With DFT (r2SCAN), we obtain for tetragonal Mn4Al3Si5 (201) (space group P4mm) a surface formation energy of 1.34 J m⁻².
With DFT (r2SCAN), we obtain for Rh3PtAl4 (space group P4/mmm) an E_form of -1.11 eV per atom.
With r2SCAN+rVV10, we obtain for Ca4HfSi4O14·5H2O (space group P1) a crystal density of 3.35 g/cc, an energy above the convex hull of competing phases of 39 meV atom⁻¹ and an atomization energy per atom of 5.40 eV per atom.
Calculations on orthorhombic Ir3O5 (space group Pmmm) with DFT (r2SCAN) yield a magnetic moment per atom of 0.00 μB per atom.
With r2SCAN+U+rVV10, we obtain for triclinic SnVO2 (space group P-1) (remark: the magnetic order is undecided) a largest atomic magnetic moment of 1.50 Bohr magnetons, a volume magnetization μ0M of 0.00 T, an unsigned degree of spin polarisation at EF of 6 % and an energy of the lowest non-ferromagnetic order relative to the ferromagnetic state of -4 meV per magnetic atom.
With r2SCAN+rVV10, we obtain for monoclinic ScAs3Se6 (space group Cm) an E_form of -0.58 eV per atom.
With the RPA on formation and cohesion (on r2SCAN's orbitals), we obtain for Sr2ScO3Cl (space group P-421m) a RPA cohesive energy of 5.57 eV per atom and a formation energy in the random phase approximation of -3.35 eV per atom.
With hybrid DFT (HSE06), we obtain for TiNb2S4 (space group Pmma) a calculated Eg of 0.71 eV.
With diffusion Monte Carlo on cohesion (with LDA's fixed nodes, against r2SCAN+rVV10), we obtain for TeSeO4 (space group Pmc21) a diffusion Monte Carlo correction to the cohesive energy of -0.31 eV per atom.
With derived from G0W0 from HSE06, we obtain for orthorhombic Rb3SeS2 (space group Immm) (start: HSE06) a G0W0 correction to the HSE06 band gap of 1.66 eV.
With DFT (r2SCAN), we obtain for cubic Cr2ZnGe (space group Fm-3m) an atomic volume of 14.6 A^3/atom.
With DFT (r2SCAN), we obtain for orthorhombic Y7B10 (space group Immm) (spin polarisation off) an atomic volume of 15.1 A^3/atom.